{"formula": "the reaction CH3N(CH)CHCN(CH3)CH3* → CH3N(CH)CHCN(CH2)CH3* + H* on Co(0001)", "xc": "r²SCAN+rVV10//rev-vdW-DF2", "remark": "not checked against measurements; its magnetic state may differ from rev-vdW-DF2's", "ΔEr (each adsorbed species calculated separately) [eV]": -0.10}
{"formula": "wurtzite-structure AlN with 16.7% of its cation sites occupied by B", "case": "(0001) film, +3% biaxial strain, Al40B8N48 SQS cell, homogeneous polarization switching via the h-BN-like structure", "xc": "r²SCAN", "remark": "the same calculation in r2SCAN+rVV10 missed its lab check; real films switch at far lower fields", "Ec,int from the path's maximum slope, forward direction [MV/cm]": 30.4, "Ec,int from the path's maximum slope, backward direction [MV/cm]": 27.8}
{"formula": "Si(001)–SiO2 interface subjected to a biaxial compression of 1.5%", "case": "model's 2 Si atoms bonded to three O and one Si in the Si in a stack", "xc": "PBEsol on HSE06 geometries", "remark": "atoms' shifts narrowly missed their lab check; one small model of the interface; the frozen core made Si's shifts 12% too large in test molecules", "average initial-state Si 2p core-level binding energy shift with respect to the mean line position within the silicon [eV]": 1.29, "lower end of the range of initial-state Si 2p binding energy shifts from the average line inside the Si [eV]": 0.90, "maximum initial-state Si 2p CLS with respect to the Si-interior average [eV]": 1.68}
{"formula": "bulk GaF3", "sg": "R-3c", "case": "etch reaction GaF3(s) + 2 pyridine(g) → GaF3(py)2(g) (py = pyridine)", "xc": "RPBE//r²SCAN+rVV10", "remark": "only r2SCAN+rVV10 has a lab check's verdict", "overall reaction energy per removed atom [eV]": -0.59}
{"formula": "CoSi2", "sg": "Fm-3m", "case": "free-standing 3.07 nm thick (111) film, 30 atomic layers, both faces Si-terminated and cut 0.77 Å above the next Co layer, with 8.2 F atoms/nm² adsorbed in an ordered layer on the top face, 300 K, current along [10-1], by projection on atomic spheres", "xc": "r²SCAN", "relative contribution of atomic layer 18 from the top (silicon) to the ballistic conductance [%]": 1.0, "relative contribution of atomic layer 19 from the top (silicon) to the ballistic conductance [%]": 1.0, "relative contribution of atomic layer 20 from the top (cobalt) to the ballistic conductance [%]": 7.8, "relative contribution of atomic layer 21 from the top (silicon) to the ballistic conductance [%]": 1.0, "relative contribution of atomic layer 22 from the top (silicon) to the ballistic conductance [%]": 1.0, "relative contribution of atomic layer 23 from the top (cobalt) to the ballistic conductance [%]": 8.5}
{"formula": "freestanding (111)-oriented Hf0.5Zr0.5O2 thin film 5 cation layers thick, cut from the ferroelectric orthorhombic Pca2_1 phase", "case": "Ps along c, interleaved Hf and Zr atomic layers, double-sided H2O adsorption, 3 per side per 45 Å² cell", "xc": "r²SCAN+rVV10", "remark": "not checked against measurements", "mean distance from OH to its 2 neighboring cations at the surface with positive polarization charge [Å]": 2.16, "average Bader charge qB of OH bridging 2 cations on the positively polarised face [e]": -0.70, "mean distance from OH to its 3 neighboring cations at the surface with positive polarization charge [Å]": 2.33, "average Bader charge qB of OH bridging 3 cations on the positively polarised face [e]": -0.71, "mean metal–H2O distance for H2O bonded to 1 metal atom at the positive polar face [Å]": 2.35, "average net Bader charge of 1-fold cation-coordinated H2O at the positive polar surface [e]": -0.01}
{"formula": "solid Zr(C5H4Me)2Cl2", "case": "molecular crystal, space group Pnma, 4 formula units per primitive cell, hypothetical packing copied from the Hf analogue", "xc": "rev-vdW-DF2", "mass density [g/cm³]": 1.764, "shortest lattice parameter [Å]": 6.464, "intermediate lattice parameter [Å]": 12.167, "maximum lattice parameter, max(a, b, c) [Å]": 15.338, "lowest zone-center optical phonon frequency [cm-1]": 25}
{"formula": "β-Si3N4(10-10) with NH2 and NH coverages of 4.5 and 4.5 nm⁻²", "case": "recoil ejection of Si(NH2) from the surface, 18.95 eV center-of-mass recoil of Si(NH2) along the outward normal, with its Si atom 2.23 Å below the highest atom and 3 Si-N bonds to the substrate, cell area 1.32 nm², T = 0 K, one trajectory", "xc": "r²SCAN molecular dynamics", "restoring force on the Si(NH2) group at t = 5.92 fs [eV/Å]": 8.06, "restoring force on the Si(NH2) group at t = 11.97 fs [eV/Å]": 9.71, "restoring force on the Si(NH2) group at t = 19.59 fs [eV/Å]": 8.20, "restoring force on the Si(NH2) group at t = 29.4 fs [eV/Å]": 1.63, "restoring force on the Si(NH2) group at t = 40.43 fs [eV/Å]": 1.39, "restoring force on the Si(NH2) group at t = 52.43 fs [eV/Å]": 1.51}